Computed values

monoclinic hafnia, copper at the hafnium position (Cu_Hf), spin state with total moment 2 μB for defect charge -1 and 1 μB for defect charge -2, metastable form of the defect at charge -2 by r2SCAN (remark: the spin is unsure; such barriers missed their lab check, and real ones can be far lower) -> Marcus capture barrier (electron capture at charge -1) 1.47 eV